Simulation summary

a 3-atom Cu cluster on TiN(111), with a full layer of O in the places of the next N, and H on one O in three (lowest form found, unreacted with the surface) was studied in r2SCAN+rVV10 (remark: this method missed its lab check; an idealized termination), where its energy per atom above the bulk-metal reference equals 1.82 eV and its energy released per atom on forming the adsorbed cluster from free gas-phase atoms (positive if exothermic) equals 2.31 eV.
Within PBEsol, a 2-atom Ir cluster on bare Si0.5Ge0.5(100), with buckled dimers (p(2×2)) (lowest form found, including any reaction with the surface) (remark: the same calculation in r2SCAN+rVV10 missed its lab check; may include a change of the surface itself; an atom lies within the surface; it reacts with the surface, and a lower structure may well be missing) is found to have an energy per atom above the bulk-metal reference of 0.63 eV and an energy released per atom on forming the adsorbed cluster from free gas-phase atoms (positive if exothermic) of 7.74 eV.
Au_6 on fully CH3-terminated Si(111) (one CH3 on each top Si atom) (lowest form found, unreacted with the surface) was studied in PBEsol (remark: the same calculation in r2SCAN+rVV10 missed its lab check), where its energy per atom above the bulk-metal reference equals 1.43 eV, its energy released per atom on forming the adsorbed cluster from free gas-phase atoms (positive if exothermic) equals 2.31 eV, its energy cost of dividing into two surface-bound clusters with 4 and 2 atoms equals 2.36 eV and its energy cost of dividing into two surface-bound clusters with 3 and 3 atoms equals 3.78 eV.